DFT results

tetragonal rubidium copper manganese telluride RbCuMnTe2 (space group I-4m2, #119), +2.4% [001] uniaxial strain / r2SCAN / computed band gap: 0.81 eV